Calculated properties

According to r²SCAN, the 30 In atoms in In-Ga-Zn oxide (amorphous, 5:1:6 metal atomic ratio) (quenched, defect-free, sample ID 7) (remark: not checked against measurements; a learned potential made the glass) has a mean initial-state In 1s binding-energy shift (of the 15 bonded to 5 O, relative to the mean of all) of 0.11 eV and a mean initial-state In 1s binding-energy shift (of the 13 bonded to 6 O, relative to the mean of all) of -0.20 eV.